First-principles data

At the SevenNet-0 (machine-learned potential) level, PbCu8 [No. 139] shows a formation enthalpy of 0.14 eV atom⁻¹. According to HSE06, beta-MoMgO4 (-1.5% biaxial strain in the (001) plane) has a distance from magnesium to the furthest atom in its first coordination sphere of 2.171 Å and a strain along the (001) plane normal of 0.947 %.